Simulation summary

Compound  Space group  System  Functional  Remark  Result
Cl⁻ + Al(SiH$_3$)⁺ ion-pair channel of gas-phase Al(SiH$_3$)Cl under electron impact  -  -  B2GP-PLYP-D3(BJ)//ωB97X-D3(BJ)  not checked against measurements  thermochemical threshold E$_{th}$(0 K) 7.56 eV
SiHCH2CHCH2_ad → SiCH2CHCH2_ad + H_ad on IrSi (011) (Si-terminated, axes b < a < c)  -  -  rev-vdW-DF2  this method missed its lab check  activation energy from the adsorbed reactant 0.44 eV
Ru(acac)2(CO)2 adsorbed on Ru(10-15)  -  acac: acetylacetonate  detailed balance with unit sticking on rev-vdW-DF2  this method missed its lab check on binding energies; some starts fell apart, so it may be short-lived  log10 k$_{des}$ (s⁻¹) at 200 °C -15.2; log10 k$_{des}$ (s⁻¹) at 300 °C -8.8; log10 k$_{des}$ (s⁻¹) at 400 °C -4.4
quartz (SiO$_2$)  P3$_2$21, No. 154  Li$_{\mathrm{i}}$ defect, M$_{tot}$ = 0 μ_B at q = +1, M$_{tot}$ = 1 μ_B at q = 0  r²SCAN  one charge is never the lowest (negative U); such energies were too low in their lab check  vertical optical ionization energy, electron to the conduction band, initial charge state 0 3.09 eV; vertical transition energy for radiative hole capture, initial charge state 0 3.51 eV